{"formula": "Rb2KAsCl5F", "sg": "I4mm", "xc": "SevenNet-l3i5+D3(BJ) (machine-learned potential)", "remark": "doubtful: the cell and its end members may not have kept one structure", "formation energy referenced to the Fm-3m phases of Rb2KAsF6 and Rb2KAsCl6 [meV/atom]": -1.936}
{"formula": "GeCr2SiTe6", "sg": "R3, No. 146", "case": "2D slab, 4 layers", "xc": "PBE+D3(BJ)", "highest spin moment of any atom [μB]": 2.974}
{"formula": "TaSTe", "sg": "I-4m2, No. 119", "case": "neutral S vacancy (VS), 24-atom cell, from the pure elements", "xc": "RPBE", "remark": "doubtful: it includes the strain energy of another functional's geometry", "defect formation enthalpy ΔHf [eV]": 3.1}
{"formula": "AgMg (1 1 0)", "sg": "Pm-3m, No. 221", "case": "11.4 Å film", "xc": "EAM (force field)", "surface energy γ [J/m2]": 0.6}
{"formula": "NiClBr", "sg": "R3m", "case": "sheet, 1 layer", "xc": "PBE+D3(BJ)", "average nearest-neighbour interatomic distance [angstrom]": 2.447, "thickness between the outermost atoms [angstrom]": 2.732, "unit-cell parameter a [angstrom]": 3.550}
{"formula": "PbGeSSe", "sg": "Pmn21", "case": "(010) surface, 11.5 Å film", "xc": "PBEsol", "average nearest-neighbour interatomic distance [angstrom]": 2.615, "z_max − z_min of the slab's atomic positions [angstrom]": 8.515, "shortest nearest-neighbor distance [angstrom]": 2.465}
{"formula": "CuSnPF", "sg": "P4/mmm, No. 123", "case": "substitutional Ag on the Cu site (AgCu), 25% Ag", "xc": "PBEsol", "unit-cell parameter a [angstrom]": 3.890, "c-axis lattice parameter [angstrom]": 4.546, "doped-site bond distance d_avg, averaged over the 2 nearest neighbours [angstrom]": 2.367, "atomic volume change ΔΩ/Ω0 [%]": 1.616}
{"formula": "CO2", "case": "(0001)-cut slab, about 8 Å thick, with Se for the outermost O", "xc": "PBE+D3(BJ)", "valence band maximum below the vacuum level [eV]": 4.7}
{"formula": "TiNbGeSi3", "sg": "C2", "xc": "SevenNet-l3i5 (machine-learned potential)", "remark": "without LO-TO splitting", "ω_max(Γ) [1/cm]": 419}
{"formula": "TaSi2C2Sn", "sg": "Imm2, No. 44", "case": "substitutional N on the C site (NC) (next to 4 Si), 25% N", "xc": "PBEsol", "density of states within about 0.4 eV of the Fermi energy [states/eV per atom]": 0.206}
{"formula": "trigonal NaK3Se2O8", "case": "substitutional Nb on the Se site (NbSe), 1 in 6", "xc": "r2SCAN", "remark": "doubtful", "substitution energy E_sub [eV]": -3.8}
{"formula": "Ga6TaY (1 0 0)", "sg": "I4mm, No. 107", "case": "10.0 Å film", "xc": "r2SCAN", "theoretical energy band gap [eV]": 0.0}